{"formula": "La6GdSe8", "sg": "Fm-3m", "xc": "PBEsol", "remark": "without LO-TO splitting", "highest optical phonon frequency at Γ [1/cm]": 188}
{"formula": "LaInCu2Te4", "sg": "P2/m", "xc": "PET-OMat-S (machine-learned potential)", "remark": "without LO-TO splitting", "highest optical phonon frequency at Γ [1/cm]": 164}
{"formula": "AlCu3Ag4", "sg": "I4/mmm", "xc": "EAM (force field)", "remark": "without LO-TO splitting", "highest optical phonon frequency at Γ [1/cm]": 263}
{"formula": "PbCu2SrSb2", "sg": "P-3m1", "xc": "LDA", "remark": "without LO-TO splitting", "highest optical phonon frequency at Γ [1/cm]": 203}
{"formula": "CuBaAsF", "sg": "P4/nmm", "xc": "PET-MAD-S 1.6 (machine-learned potential)", "remark": "without LO-TO splitting", "highest optical phonon frequency at Γ [1/cm]": 262}
{"formula": "C8H6I4", "sg": "P-1", "xc": "rVV10", "remark": "without LO-TO splitting", "highest optical phonon frequency at Γ [1/cm]": 3094}
{"formula": "Pd8MoV", "sg": "P4/m", "xc": "PBEsol", "remark": "without LO-TO splitting", "highest optical phonon frequency at Γ [1/cm]": 221}
{"formula": "Cu3AgPt2", "sg": "P4/mmm", "xc": "PBEsol", "remark": "without LO-TO splitting", "highest optical phonon frequency at Γ [1/cm]": 234}
{"formula": "Y3MgLi2S6", "sg": "C2/m", "xc": "PBEsol", "remark": "without LO-TO splitting", "highest optical phonon frequency at Γ [1/cm]": 298}
{"formula": "C10H4Br2N4S4", "sg": "P21/c", "case": "at 1 GPa", "xc": "HSE06+D3(BJ)", "remark": "without LO-TO splitting", "highest optical phonon frequency at Γ [1/cm]": 3264}
{"formula": "HfCaSiGeO7", "sg": "P1", "xc": "MACE-MPA-0+D3(BJ) (machine-learned potential)", "remark": "without LO-TO splitting", "highest optical phonon frequency at Γ [1/cm]": 920}
{"formula": "Si2H2Cl4", "sg": "P21/c", "case": "at 2 GPa", "xc": "rVV10", "remark": "without LO-TO splitting", "highest optical phonon frequency at Γ [1/cm]": 2253}
{"formula": "CuVF6", "sg": "R-3", "xc": "PET-MAD-S 1.6+D3(BJ) (machine-learned potential)", "remark": "without LO-TO splitting", "highest optical phonon frequency at Γ [1/cm]": 588}
{"formula": "Al3Ru4Ta", "sg": "P4/mmm", "xc": "HISS", "remark": "without LO-TO splitting", "highest optical phonon frequency at Γ [1/cm]": 371}
{"formula": "La4PTe2Se", "sg": "P2/m", "xc": "HSE06", "remark": "without LO-TO splitting", "highest optical phonon frequency at Γ [1/cm]": 268}
{"formula": "In2ScBN4", "sg": "R3m", "xc": "PET-MAD-S 1.6 (machine-learned potential)", "remark": "without LO-TO splitting", "highest optical phonon frequency at Γ [1/cm]": 1186}
{"formula": "GaAlLa2O6", "sg": "R-3", "xc": "PBEsol", "remark": "without LO-TO splitting", "highest optical phonon frequency at Γ [1/cm]": 729}
{"formula": "Sn2Li2YCa", "sg": "P-3m1", "xc": "PBEsol", "remark": "without LO-TO splitting", "highest optical phonon frequency at Γ [1/cm]": 398}
{"formula": "Cu2Pd6B", "sg": "Fm-3m", "xc": "PBEsol", "remark": "without LO-TO splitting", "highest optical phonon frequency at Γ [1/cm]": 615}
{"formula": "AgCo3Ti8", "sg": "P4/mmm", "xc": "EAM (force field)", "remark": "without LO-TO splitting", "highest optical phonon frequency at Γ [1/cm]": 293}
{"formula": "BaMgAuSi2", "sg": "I-4m2", "xc": "PBEsol", "remark": "without LO-TO splitting", "highest optical phonon frequency at Γ [1/cm]": 355}
{"formula": "HgInSbSe", "sg": "R3m", "xc": "PBEsol", "remark": "without LO-TO splitting", "highest optical phonon frequency at Γ [1/cm]": 188}
{"formula": "Zn8SeTe7", "sg": "R3m", "xc": "MACE-MPA-0 (machine-learned potential)", "remark": "without LO-TO splitting", "highest optical phonon frequency at Γ [1/cm]": 203}
{"formula": "Ga2MoTa2", "sg": "P4/mbm", "xc": "PET-OMAD-S (machine-learned potential)", "remark": "without LO-TO splitting", "highest optical phonon frequency at Γ [1/cm]": 311}